Calculations on Fe3LaO9Sr2 [P-3m1] with GGA-PBEsol yield a formation energy of -2.28 eV/atom. With SevenNet-l3i5 (machine-learned potential), we obtain for ordered MgS0.5Te0.5 [R3m] a formation energy of -1.09 eV/atom. With RPA@r2SCAN, we obtain for K2NbVS4 [P-6m2] (remark: doubtful: it includes the strain energy of another functional's geometry) a formation energy of -1.33 eV/atom. With MACE-MPA-0 (machine-learned potential), we obtain for Fe2Pd7 [P-31m] a formation energy of -0.06 eV/atom.